DFT results

With HSE06 ΔSCF on r²SCAN geometries, we obtain for the O–B complex (O<sub>N</sub>–B<sub>N</sub>) in h-BN (P6<sub>3</sub>/mmc) (at the measured lattice, charge -1, atom: B with 4 B at 1.54 to 1.94 Å, part of the defect) (remark: such values missed their lab check, which had only other elements) a core-level B 1s binding-energy shift (relative to the perfect crystal) of -7.59 eV.